First-principles data

Task: estimate the DD-r2SCANH with spin-orbit coupling result for lutetium oxyiodide (P4/nmm, no. 129).
Answer: computed bandgap energy 4.8 eV

Task: estimate the r2SCAN+rVV10 result for CuAlSiSe4 (I-4).
Answer: formation energy -0.6 eV per atom

Task: estimate the HSE06 result for TlYO2Br2 (P21/m, no. 11).
Answer: computed bandgap energy 2.9 eV

Task: estimate the r2SCAN+rVV10 result for SrBe2N2 (I4/mcm, no. 140).
Answer: density ρ 3.78 g/cm^3, formation energy ΔEcp relative to the most competing phases -121 meV per atom and cohesive energy (E_coh) 5.13 eV per atom

Task: estimate the r2SCAN+rVV10 result for YBiO4 (C2/c, no. 15).
Answer: mean atomic volume 13 Å3/atom

Task: estimate the PBE result for the (10-12) face of LaY (P63/mmc, no. 194).
Answer: surface formation energy 0.8 J/m2

Q: What does PBE give for the (0001) surface of hcp Y (P63/mmc)?
A: The surface formation energy is 1.0 J/m2.

Task: estimate the DFT code (PBE) result for Pd3Ru/Ru/Ir(111) (ε = +2%).
Answer: center of the d band -2.43 eV, lowest ΔE for place exchange with the second layer 0.88 eV, deviation of OH above the scaling line -0.28 eV and ORR overpotential η_ORR 1.62 V

Q: What does r²SCAN give for rock salt scandium mononitride (Fm-3m, no. 225)?
A: The net magnetization is 0.0 μ_B/atom.

Q: What does r2SCAN+rVV10 give for spinel magnesium indium sulfide?
A: The density ρ is 4.07 g/cm^3, the formation energy ΔEcp relative to the most competing phases is -18 meV per atom and the cohesive energy (E_coh) is 3.83 eV per atom.
Experimentally, MgIn2S4 (Fd-3m) has a density of 4.132 g/cm³ (spinel, X-ray density).

Task: estimate the PBE result for neptunium diboride (P6/mmm, no. 191).
Answer: density ρ 13.13 g/cm^3, formation energy ΔEcp relative to the most competing phases -62 meV per atom, cohesive energy (E_coh) 6.32 eV per atom and DOS at EF 0.74 per eV per atom
Experiment gives NpB2 (P6/mmm) a density of 12.47 g/cm³ (hexagonal, theoretical density from lattice).

Task: estimate the VASP (HSE06 on PBE+U geometries) result for the Ba-doped Ga23In13N36 layer with a thickness of 6 nm.
Answer: Et − Ev 1.027 eV, electron capture barrier ΔEb 0.112 eV, log10 of the Shockley–Read–Hall lifetime -8.61 s and internal quantum efficiency at 1000 A/cm² 23.4 %

Q: What does our DFT code (r2SCAN) give for the Ti–Si–GaP(110) junction with 2 atomic planes of Si?
A: The Schottky barrier to the conduction band is 1.36 eV.

Task: estimate the r2SCAN+rVV10 result for Ba2IrPtGa2 (P21/m).
Answer: mean atomic volume 25 Å3/atom

Task: estimate the r²SCAN result for BaSnGe3O9 (P-6c2, no. 188).
Answer: formation energy -2.1 eV per atom

Task: estimate the DD-RSH-CAM result for Be4Te3Se (Pmn21).
Answer: computed electronic band gap from the dielectric-dependent range-separated hybrid DD-RSH-CAM 3.33 eV

Task: estimate the DFT code (r2SCAN) result for BAs, doped with 10^18.78 cm⁻³ Be, grown at 700 °C with anion share 0.5 and 10^−1 bar of hydrogen, annealed at 700 °C (remark: in holes, at the solubility limit).
Answer: log10 of the maximum achievable doping in cm⁻³ 19.00

Q: What does a learned potential, harmonic, on a structure that the potential relaxed and DFT didn't give for CsRb2BN2 (I4/mmm)?
A: The lowest Γ-point optical phonon frequency from a machine-learned potential (negative if imaginary) is 42 cm-1, the MLIP highest zone-center phonon frequency without the non-analytical correction is 1628 cm-1, the phonon ω_min over cell-doubling q (ML potential, < 0 if imaginary) is -19 cm-1, the wavenumber of the largest imaginary mode from a machine-learned force field (written as negative, 0 if absent) is -19 cm-1 and the highest phonon wavenumber calculated with a machine-learning force field is 1699 cm-1.

Q: What does r²SCAN give for the (110) face of trirutile magnesium tantalate?
A: The surface formation energy is 1.1 J/m2.

Q: What does VASP (PBE+U) give for Au(100)|MgO|NiO|MgO at −0.4% strain?
A: The Φ is 3.56 eV, the E_order is 59.3 meV and the work of separation per unit area is 0.392 J/m2.

Q: What does our DFT code (PBEsol) give for Si: silicon with 1 Ni, 1 P and 2 H added, and 2 Si removed, structure 2a4aca?
A: The energy change from the start is -0.39 eV.

Task: estimate the r²SCAN result for SnMo6Se8 (R-3, no. 148).
Answer: formation energy -0.6 eV per atom

Task: estimate the an optimally tuned hybrid with spin-orbit coupling result for Na2GeTeO6 (R3, no. 146).
Answer: computed bandgap energy 6.2 eV

Q: What does our DFT code (r2SCAN) give for the 4H polytype of SiC containing 10^18.3 Al dopant atoms/cm³ after growth at 2200 °C in a 10^−1 bar hydrogen ambient with anion share 1 (remark: hydrogen from H2 or its compound with the anion, whichever gives it the lower chemical potential)?
A: The log₁₀ of the hole density in cm⁻³ is 17.67, the acceptor transition level relative to the VBM is 0.160 eV, the compensating charge density (log10 of the value in cm⁻³) is 13.88 and the solute supersaturation Δμ is -1.84 eV.